Simulation summary

At the PBE level, monoclinic HfSn₃O₈ (P2/m) shows a heat of formation of -2.12 eV/atom.
According to MACE-MPA-0+D3(BJ) (machine-learned potential), CsCl-type CsBr (Pm-3m) has a heat of formation of -2.04 eV/atom. When it is measured, the formation enthalpy is -405.8 kJ/mol (298 K).
At the PBE level, In3GaSb4 (R3m) shows a heat of formation of -0.12 eV/atom.
At the PET-OMAD-S (machine-learned potential) level, SnGe2 (Pnnm) (remark: doubtful: it relaxed to a cell whose proportions differ from the given one's by over 8%) shows a heat of formation of 0.25 eV/atom.
At the PBEsol level, rhombohedral MgGeSn₂O₆ (R3) (remark: doubtful: it includes the strain energy of another functional's geometry) shows a heat of formation of -1.73 eV/atom.
At the MACE-MPA-0 (machine-learned potential) level, tetragonal IrCo₂PdSi₈ (P4/mmm) shows a heat of formation of -0.42 eV/atom.
At the r2SCAN+rVV10 level, tetragonal SrCaZr₂O₆ (P4/mmm) shows a heat of formation of -3.58 eV/atom.
According to PBE, Ti3WSi4 (Pm) (remark: doubtful: it includes the strain energy of another functional's geometry) has a heat of formation of -0.57 eV/atom.
According to PBEsol, monoclinic In₅AlP₆ (Cm) has a heat of formation of -0.26 eV/atom.
According to PBEsol, orthorhombic InAlAsBi (Pmm2) has a heat of formation of -0.06 eV/atom.
At the MACE-MPA-0 (machine-learned potential) level, BaAl2ZrO6 (Imm2) shows a heat of formation of -3.04 eV/atom.
At the r²SCAN level, trigonal Sb₂AlAs₃ (P3m1) (remark: doubtful: it includes the strain energy of another functional's geometry) shows a heat of formation of -0.05 eV/atom.